Computed values

Q: What does PBEsol+D3 give for the (11-20) surface of In4NP3 (P3m1) (thickness t = 8.0 Å)?
A: The CBM depth below vacuum is 4.3 eV.

Q: What does r2SCAN give for the (001) surface of AgPbAsS3 (P21/c) (7.3 Å film)?
A: The CBM depth below vacuum is 3.7 eV.

Q: What does WC give for the (11-20) surface of HgGeSe (P3m1) (thickness t = 3.9 Å)?
A: The CBM depth below vacuum is 3.8 eV.

Q: What does r2SCAN give for the (100) surface of SnGeTe2 (Fdd2) (10.8 Å film)?
A: The CBM depth below vacuum is 4.4 eV.

Task: estimate the PBEsol result for the (100) surface of BaSbO2Cl (Cmcm) (thickness t = 5.8 Å).
Answer: CBM depth below vacuum 3.7 eV

Q: What does r2SCAN give for the (11-20) surface of Ga3AlPAs3 (P3m1) (9.9 Å film)?
A: The CBM depth below vacuum is 3.8 eV.

Task: estimate the TPSS result for the (11-20) surface of Zr2N2S (P-3m1) (thickness t = 3.6 Å).
Answer: CBM depth below vacuum 3.7 eV

Q: What does TM give for the (100) surface of MgTl2SiTe4 (I-42m) (thickness t = 16.7 Å)?
A: The CBM depth below vacuum is 4.5 eV.

Q: What does PBEsol give for the (11-20) surface of CdZn4S2Te3 (R3m) (thickness t = 8.3 Å)?
A: The CBM depth below vacuum is 3.8 eV.

Q: What does HSE06 give for the (010) surface of K2CdO2 (Pbcn) (9.2 Å film)?
A: The CBM depth below vacuum is 1.9 eV.

Task: estimate the HLE17 result for a sheet of SrMgBiI (R-3m) (2 layers).
Answer: CBM depth below vacuum 4.4 eV

Q: What does r2SCAN give for the (11-20) surface of Ge2HfTiO6 (R3m) (thickness t = 8.4 Å)?
A: The CBM depth below vacuum is 2.7 eV.

Task: estimate the sX-LDA result for the (010) surface of YAlN2 (yttrium aluminum nitride) (Pna21) (thickness t = 3.5 Å).
Answer: CBM depth below vacuum 2.1 eV

Task: estimate the HSE06 result for the (010) surface of AgOF (C2/m) (thickness t = 9.6 Å).
Answer: CBM depth below vacuum 5.5 eV

Task: estimate the r2SCAN result for the (100) surface of AgSbS2 (Pnma) (9.3 Å film).
Answer: CBM depth below vacuum 4.6 eV

Task: estimate the PBEsol result for the (010) surface of GaAl3P2Sb2 (Cm) (thickness t = 6.2 Å).
Answer: CBM depth below vacuum 5.1 eV

Q: What does HSE06 give for the (100) surface of RbBaBr3 (rubidium barium bromide) (Pmmn) (thickness t = 4.9 Å)?
A: The CBM depth below vacuum is 2.1 eV.

Q: What does HISS give for the (100) surface of ZnInNO (Pca21) (14.7 Å film)?
A: The CBM depth below vacuum is 4.3 eV.

Task: estimate the TASK result for the (110) surface of Li4UO5 (lithium uranium oxide) (I4/m) (thickness t = 18.9 Å).
Answer: CBM depth below vacuum 2.9 eV

Q: What does HSE06 give for a (110)-oriented film of La3CuO6 (lanthanum copper oxide) (ca. 10 Å thick, in the ordered crystal's own setting, outermost O sites occupied by S)?
A: The CBM depth below vacuum is 4.9 eV.

Task: estimate the HSE06+D3 result for a freestanding sheet of Mg2Ga2S5 (magnesium gallium sulfide) (P-3m1) (2 layers thick).
Answer: CBM depth below vacuum 3.6 eV

Task: estimate the r2SCAN+D3(BJ)-ATM result for the (001) surface of alpha-Na3SbS4 (thickness t = 10.8 Å).
Answer: CBM depth below vacuum 3.9 eV

Q: What does r2SCAN give for the (001) surface of Sc2Te3 (Fddd) (18.2 Å film)?
A: The CBM depth below vacuum is 4.5 eV.

Task: estimate the PBEsol result for a sheet of Bi2O2BrI (remark: doubtful).
Answer: CBM depth below vacuum 4.9 eV

Q: What does PBEsol give for the (110) surface of Cs2MnCl6 (cesium manganese chloride) (Fm-3m) (thickness t = 7.2 Å)?
A: The CBM depth below vacuum is 5.1 eV.

Task: estimate the HSE06 result for the (001) surface of LiCaSb (lithium calcium antimonide) (Pnma) (thickness t = 12.3 Å).
Answer: CBM depth below vacuum 1.7 eV

Q: What does HSE06 give for the (110) surface of half-Heusler TiIrAs (F-43m) (6.2 Å film)?
A: The CBM depth below vacuum is 4.1 eV.

Q: What does HSE06+D3 give for a sheet of As2Se3 (P-3m1) (2 layers)?
A: The CBM depth below vacuum is 4.5 eV.

Q: What does rev-vdW-DF2 give for a freestanding sheet of SnZnSSe (R3m) (1L) (remark: doubtful)?
A: The CBM depth below vacuum is 4.1 eV.

Q: What does r2SCAN+rVV10 give for the (11-20) surface of RbNiInCl6 (rubidium nickel indium chloride) (P312) (thickness t = 12.7 Å)?
A: The CBM depth below vacuum is 5.0 eV.

Task: estimate the rVV10 result for a freestanding sheet of Ga2SeS (P2/m) (2 layers thick).
Answer: CBM depth below vacuum 4.5 eV

Q: What does r2SCAN+D3(BJ) give for a freestanding sheet of SiBiTe3 (R-3) (3 layers thick)?
A: The CBM depth below vacuum is 3.9 eV.